Computed values

Calculations on the Zr_Hf–Ti_Hf complex in ferroelectric orthorhombic HfO2 (charge +1, spin 1/2, about C1 symmetry, nucleus: Hf with 7 O at 2.09 to 2.23 Å, 2.14 Å from the atom with the most spin) with HSE06 (remark: hardly checked against measurements for such a metal; a lower, rearranged state exists; the electron may be partly the host's own; the isotropic part lacks core polarization) yield a principal ¹⁷⁷Hf hyperfine value (smallest in size) of -16.8 MHz, a principal ¹⁷⁷Hf hyperfine value (middle in size) of -17.0 MHz and a principal ¹⁷⁷Hf hyperfine value (largest in size) of -18.7 MHz.